Calculated properties

| compound | space group | case | theory | remark | result |
|---|---|---|---|---|---|
| W2SnS5Te | No. 8 | two-dimensional (2D) nanosheet, 1-layer | HSE | - | calculated band gap Eg 0.91 eV |
| FeCo3 (1 0 0) | No. 139 | t_film = 3.5 Å | GGA-PBEsol | - | mean nearest-neighbour distance 2.347 Å; geometric slab thickness excluding atomic radii 2.073 Å; minimum interatomic distance 2.324 Å |
| NbPt3 | - | (100)-oriented slab, approximately 9 Å thick, with Au on the outermost Pt sites | HSE | - | density of electronic states g(E) within roughly 0.2 eV on either side of the Fermi level 0.419 states/eV per atom |
| Hf3TiV6Mo4 | Cm | - | GGA-PBEsol | - | density of electronic states g(E) within roughly 0.4 eV on either side of the Fermi level 1.325 states/eV per atom; excess enthalpy over a mechanical mixture of R-3m Ti2V3Mo2 and R-3m Hf2V3Mo2 1.293 meV atom⁻¹ |
| Cr2Ir3B5 | No. 44 | neutral antisite iridium on the chromium sublattice (Ir_{Cr}), 50-atom cell, chemical potentials of the pure elements | SevenNet-0 (machine-learned potential) | - | formation enthalpy 0.97 eV |
| Ca3Zn2Si4 (0 1 0) | No. 12 | t_film = 6.1 Å | r²SCAN | - | mean nearest-neighbour distance 2.562 Å; geometric slab thickness excluding atomic radii 4.325 Å; minimum interatomic distance 2.243 Å |
| Ni2B | I4/mcm | Be substituting for Ni, 1 in 16 | GGA-PBEsol | - | density of electronic states g(E) within roughly 0.4 eV on either side of the Fermi level 0.582 states/eV per atom |
| Ag2GaSnSe4 | I-4 | Li substituting for Ag (site 1 of 2), 1 in 10 | GGA-PBEsol | - | density of electronic states g(E) within roughly 0.4 eV on either side of the Fermi level 0.305 states/eV per atom |
| MgCd2Zn3Te6 | No. 25 | neutral tellurium vacancy defect (Vac_{Te}) (site 6 of 6), 24-atom cell, chemical potentials of the pure elements | r²SCAN | - | formation enthalpy 2.89 eV |
| Sr2Mg5In3 | No. 115 | neutral antisite indium on the magnesium sublattice (In_{Mg}) (site 4 of 4), supercell size: 30 atoms | r²SCAN | - | density of electronic states g(E) within roughly 0.4 eV on either side of the Fermi level 0.455 states/eV per atom |
| CaZnPtGe2 | No. 119 | calcium-site titanium (Ti_{Ca}), site fraction 1/5 | r²SCAN+SOC | doubtful: it includes the strain energy of another functional's geometry | substitution energy 2.17 eV |
| AuAl (0001) | No. 193 | t_film = 7.1 Å | r²SCAN+SOC | - | electron work function 4.65 eV |